DFT results

With r²SCAN+rVV10, we obtain for the reaction Si-Si + H2O → Si-OH + H-Si of one molecule with one Si-Si bond in silicon-rich a-SiN:H ([H] = 13 at.%, cell composition Si₅₂N₅₆H₁₆) (scission of a representative 2.5 Å Si–Si bond, attacked end attached to 3 N and 1 Si, leaving end to 3 N and 1 Si at 81°, 109° and 133° relative to the scissile bond) (remark: this method missed its lab check on reaction energies; the glass is a bond-switching model; the attacked bond doesn't fully break) a change in Gibbs free energy on reaction at 1 bar per gaseous species and 25 °C of 0.09 eV, a change in Gibbs free energy on reaction at 1 bar per gaseous species and 400 °C of 0.76 eV and a change in Gibbs free energy on reaction at 1 bar per gaseous species and 900 °C of 1.63 eV. With LDA on r²SCAN+rVV10 geometries, we obtain for Ta in place of Hf at the 180° domain wall on (100) in polar orthorhombic (Pca21) Hf0.5Zr0.5O2 (with the tetragonal pattern reversed and the polar layers in register, cations ordered in planes that alternate along c, charge +1, defect at (0, 0, 0) of the non-polar parent's cell, one defect per 51 Å² of wall, wall moving with oxygen crossing the cation plane) (remark: not checked against measurements) a barrier to domain-wall motion in the defect-free reference, same wall area of 0.138 eV.